{"compound": "Ba2Mn2O5", "space_group": "Ama2, no. 40", "method": "r2SCAN", "cell volume per atom [Å³/atom]": 14.5}
{"compound": "MoB2O6", "space_group": "Cm, no. 8", "method": "r2SCAN", "cell volume per atom [Å³/atom]": 13.2}
{"compound": "LiNi2Fe2ScO4(BO3)2", "space_group": "Pbam, no. 55", "method": "r²SCAN+U", "cell volume per atom [Å³/atom]": 9.7}
{"compound": "LiV3O4", "space_group": "P4122, no. 91", "method": "r²SCAN+U", "cell volume per atom [Å³/atom]": 9.4}